We ran DFT-r2SCAN on scandium substituting for zirconium (site 6 of 6) in Zr$_{6}$Co$_{4}$GeSi$_{5}$ (Cm, No. 8) (with 16.7% scandium) and found that its density of states N(E) averaged over approximately E$_{F}$ ± 0.4 eV is 0.654 states/eV per atom. When a neutral interstitial oxygen atom in FeB-type TiSi (32 atoms/cell) is calculated with DFT (LDA), the density of states N(E) averaged over approximately E$_{F}$ ± 0.4 eV is 0.451 states/eV per atom. When Te substituting for Sb in rhombohedral Sb (R-3m) (1 in 32) is calculated with DFT-r2SCAN, the density of states N(E) averaged over approximately E$_{F}$ ± 0.4 eV is 0.223 states/eV per atom. We ran DFT-PBE on carbon substituting for nitrogen (next to 3 Ti and 3 Zr) in zirconium titanium chromium nitride ZrTi$_{2}$Cr$_{2}$N$_{5}$ (R3m, No. 160) (with 20% carbon) and found that its density of states N(E) averaged over approximately E$_{F}$ ± 0.4 eV is 0.375 states/eV per atom, its spin polarisation near the Fermi level is 18.10 %, its total spin magnetic moment of the cell is 4.934 μ_B and its largest single-site spin moment (m$_{max}$) is 2.465 μ_B.